{"formula": "hexagonal Ti12In2TlSn", "sg": "#187", "case": "ε_[0001] = +0.75%, uniaxial", "xc": "GGA-PBEsol", "mean lateral strain ε_lat [%]": -0.191}
{"formula": "trigonal InGaSb2", "sg": "#156", "case": "ε_[11-20] = +1%, uniaxial", "xc": "GGA-PBEsol", "mean lateral strain ε_lat [%]": -0.247}
{"formula": "trigonal InGaPAs", "sg": "#156", "case": "ε_[0001] = -3%, uniaxial", "xc": "GGA-PBE", "mean lateral strain ε_lat [%]": 0.620}
{"formula": "hexagonal RhCo2", "sg": "#187", "case": "ε_[0001] = -1%, uniaxial", "xc": "GGA-PBE", "mean lateral strain ε_lat [%]": 0.234}
{"formula": "chalcopyrite ZnGeAs2", "sg": "I-42d", "case": "+1.5% uniaxial strain along [001]", "xc": "GGA-PBE", "mean lateral strain ε_lat [%]": -0.464}
{"formula": "rhombohedral Li4Ag2ZnGe", "sg": "#160", "case": "ε_[0001] = -0.75%, uniaxial", "xc": "GGA-PBEsol", "mean lateral strain ε_lat [%]": 0.143}
{"formula": "WC-type vanadium nitride", "sg": "#187", "case": "ε_[1-100] = +3%, uniaxial", "xc": "GGA-PBEsol", "mean lateral strain ε_lat [%]": -0.545}
{"formula": "trigonal W4S7Se", "sg": "#156", "case": "ε_[11-20] = -2%, uniaxial", "xc": "rev-vdW-DF2", "mean lateral strain ε_lat [%]": 0.365}
{"formula": "GaAlSb2", "sg": "P3m1", "case": "+1.5% uniaxial strain along [11-20]", "xc": "GGA-PBEsol", "mean lateral strain ε_lat [%]": -0.359}
{"formula": "trigonal Fe5CoSe6", "sg": "#164", "case": "ε_[11-20] = +0.75%, uniaxial", "xc": "GGA-PBE", "mean lateral strain ε_lat [%]": -0.217}
{"formula": "tetragonal Ba2CeZrO6", "sg": "#123", "case": "ε_[110] = -1.2%, uniaxial", "xc": "GGA-PBEsol", "mean lateral strain ε_lat [%]": 0.285}
{"formula": "hexagonal Ta2InSnS4", "sg": "#187", "case": "ε_[0001] = +0.75%, uniaxial", "xc": "GGA-PBEsol", "mean lateral strain ε_lat [%]": -0.070}
{"formula": "hexagonal MgZn2O3", "sg": "#186", "case": "ε_[1-100] = +2.4%, uniaxial", "xc": "GGA-PBEsol", "mean lateral strain ε_lat [%]": -0.887}
{"formula": "tetrataenite (NiFe)", "case": "ε_[001] = +0.8%, uniaxial", "xc": "GGA-PBEsol", "mean lateral strain ε_lat [%]": -0.282}
{"formula": "tetragonal W3MoO12", "sg": "#123", "case": "ε_[001] = -2%, uniaxial", "xc": "GGA-PBEsol", "mean lateral strain ε_lat [%]": 0.144}
{"formula": "tetragonal Sn (tin)", "sg": "#129", "case": "ε_[001] = +1%, uniaxial", "xc": "GGA-PBEsol", "mean lateral strain ε_lat [%]": 3.104}
{"formula": "trigonal Ag8Cu7Al", "sg": "#156", "case": "ε_[11-20] = -1.5%, uniaxial", "xc": "GGA-PBE", "mean lateral strain ε_lat [%]": 0.547}
{"formula": "rhombohedral LuSc3Ga2Al2O12", "sg": "#146", "case": "ε_[0001] = +2.4%, uniaxial", "xc": "GGA-PBE", "mean lateral strain ε_lat [%]": -0.423}
{"formula": "trigonal Ge2SeTe", "sg": "#156", "case": "ε_[11-20] = -0.75%, uniaxial", "xc": "GGA-PBEsol", "mean lateral strain ε_lat [%]": 0.241}
{"formula": "rhombohedral InGaZnO4 (IGZO)", "sg": "#160", "case": "ε_[1-100] = -1.5%, uniaxial", "xc": "GGA-PBE", "mean lateral strain ε_lat [%]": 0.518}
{"formula": "rhombohedral GaS (gallium(II) sulfide)", "sg": "#166", "case": "ε_[1-100] = -1%, uniaxial", "xc": "PBE+D3(BJ)", "mean lateral strain ε_lat [%]": 0.237}
{"formula": "CuPt-ordered In2PAs", "sg": "R3m", "case": "+0.5% uniaxial strain along [0001]", "xc": "GGA-PBEsol", "mean lateral strain ε_lat [%]": -0.111}
{"formula": "tetragonal Sr2RuSnO6", "sg": "#87", "case": "ε_[001] = +0.8%, uniaxial", "xc": "GGA-PBEsol", "mean lateral strain ε_lat [%]": -0.246}
{"formula": "Ir2Pd", "sg": "I4/mmm", "case": "-3% uniaxial strain along [001]", "xc": "GGA-PBE", "mean lateral strain ε_lat [%]": 1.013}
{"formula": "tetragonal CrN (chromium nitride)", "sg": "#139", "case": "ε_[110] = -1.6%, uniaxial", "xc": "GGA-PBE", "mean lateral strain ε_lat [%]": 0.262}
{"formula": "rhombohedral Ti7CN6", "sg": "#166", "case": "ε_[1-100] = -2.4%, uniaxial", "xc": "r2SCAN meta-GGA", "mean lateral strain ε_lat [%]": 0.562}
{"formula": "BaSrHf2O6", "sg": "P4/mmm", "case": "-1% uniaxial strain along [001]", "xc": "GGA-PBEsol", "mean lateral strain ε_lat [%]": 0.183}
{"formula": "trigonal InAlN2", "sg": "#156", "case": "ε_[0001] = -1.5%, uniaxial", "xc": "GGA-PBEsol", "mean lateral strain ε_lat [%]": 0.434}
{"formula": "tetragonal MgTaNbO6", "sg": "#113", "case": "ε_[001] = -1.6%, uniaxial", "xc": "r2SCAN meta-GGA", "mean lateral strain ε_lat [%]": 0.482}
{"formula": "orthorhombic Ba4AlFeNb2O12", "sg": "#38", "case": "ε_[010] = +4.5%, uniaxial", "xc": "GGA-PBE", "mean lateral strain ε_lat [%]": -1.413}
{"formula": "rhombohedral In3GaP4", "sg": "#160", "case": "ε_[0001] = +1.5%, uniaxial", "xc": "GGA-PBEsol", "mean lateral strain ε_lat [%]": -0.327}
{"formula": "hexagonal Ta2NbN3", "sg": "#187", "case": "ε_[1-100] = +1.6%, uniaxial", "xc": "GGA-PBE", "mean lateral strain ε_lat [%]": -0.325}